Computed values

Compound	Space group	Case	Theory	K0 [GPa]
Pb3SnSeTe3	P4/mmm	-	LDA	51
Ti3SiGe4	P-43m	on the lattice of Sn3SiGe4	PET-OMat-S (machine-learned potential)	36
Ba3PbHf2O9	#123	-	r²SCAN	155
ordered CuCl0.25I0.75	#8	-	PET-MAD-S 1.6 (machine-learned potential)	47